Calculated properties

We ran r²SCAN on tetragonal BaCu2Se2 (#139) (-1.5% biaxial strain in the (001) plane, other dimensions held) and found that its energy relative to the unstrained cell is 4.716 meV/atom and its mean in-plane stress, positive in tension is -2.267 GPa.
We ran r2SCAN+rVV10 on tetragonal B2NAs (#115) (+2% biaxial strain in the (001) plane) and found that its energy relative to the unstrained cell is 10.10 meV/atom and its mean in-plane stress, positive in tension is 8.427 GPa.